First-principles data

KSrTaTcO6 in No. 65 | r²SCAN | net magnetization 0.00 μ_B/atom